Computed values

- FeEu2H6 [Fm-3m]: r2SCAN Eu atomic magnetic moment μ(Eu) 6.72 μB
- PuBeCsSe3 [P21/m]: r²SCAN+rVV10 Pu atomic magnetic moment μ(Pu) 4.81 μB
- Ag2Ca2F7 [C2/m]: r2SCAN Ag atomic magnetic moment μ(Ag) 0.29 μB
- Np2SrN4 [I41/amd]: r2SCAN Np atomic magnetic moment μ(Np) 1.77 μB, N atomic magnetic moment μ(N) -0.13 μB
- MnNiCuTe3 [P21/m]: r²SCAN+rVV10 Cu atomic magnetic moment μ(Cu) -0.04 μB, Ni atomic magnetic moment μ(Ni) -0.48 μB, Mn atomic magnetic moment μ(Mn) 3.85 μB
- PuBrCl3 [Cmcm]: r²SCAN+rVV10 Pu atomic magnetic moment μ(Pu) 3.91 μB, Br atomic magnetic moment μ(Br) -0.10 μB
- VTi4N [Cmc21]: r2SCAN V atomic magnetic moment μ(V) 1.78 μB
- EuLuGe4N7 [P63mc]: r2SCAN Eu atomic magnetic moment μ(Eu) 6.88 μB
- La3In [P63/mmc]: r2SCAN La atomic magnetic moment μ(La) 0.13 μB
- Pd14FeMg [P4/mmm]: r2SCAN Fe atomic magnetic moment μ(Fe) 3.61 μB
- Cs3Np3SnSe8 [R-3m]: r²SCAN+rVV10 Np atomic magnetic moment μ(Np) 3.53 μB
- AuTi3O [Pm-3m]: r2SCAN Ti atomic magnetic moment μ(Ti) 0.40 μB, Au atomic magnetic moment μ(Au) 0.04 μB
- Cs2KUF8 [I-4m2]: r²SCAN+U U atomic magnetic moment μ(U) 0.87 μB
- RbMgPuBr6 [P-31c]: r²SCAN+rVV10 Pu atomic magnetic moment μ(Pu) 4.80 μB
- ZnIrCoFe [F-43m]: r2SCAN Fe atomic magnetic moment μ(Fe) 3.10 μB, Co atomic magnetic moment μ(Co) 1.74 μB, Ir atomic magnetic moment μ(Ir) 0.41 μB, Zn atomic magnetic moment μ(Zn) -0.04 μB
- PdCoV6 [Pm-3]: r2SCAN Co atomic magnetic moment μ(Co) 0.96 μB